C14S4F8 (No. 14) by r2SCAN+rVV10 → b-axis electron effective mass 1.4 mₑ, effective mass of conduction electrons along a direction inclined 21° to the reciprocal lattice vector a* 13 mₑ
Rb2UOCl5 (I4mm) by r2SCAN+U → m_n* parallel to the (001) plane 7.8 mₑ